With r²SCAN+rVV10, we obtain for Y2C3Sb in Pc a cell volume per atom of 18.1 A^3/atom. Calculations on ZnWN2 in R3m with r²SCAN yield a cell volume per atom of 10.5 A^3/atom. Calculations on MgTi3O6 in R3 (non-spin-polarized) with r²SCAN yield a cell volume per atom of 10.2 A^3/atom. With r²SCAN+rVV10, we obtain for GeTeSe in I41/acd a cell volume per atom of 30.9 A^3/atom. Calculations on Sr7Ga20O34Cl6 in R-3 with r²SCAN yield a cell volume per atom of 14.0 A^3/atom. With r²SCAN+rVV10, we obtain for Hf2WO7 in P1 a cell volume per atom of 11.9 A^3/atom. With r²SCAN+rVV10, we obtain for Bi2GeSe5 in P21/c a cell volume per atom of 29.8 A^3/atom. With r²SCAN+rVV10, we obtain for Mn2VS4 in P-1 a cell volume per atom of 17.1 A^3/atom.